Simulation summary

compound & space group & theory & calculated E_gap [eV] \\
\hline
CoScTe & F-43m & HSE06 & 1.29 \\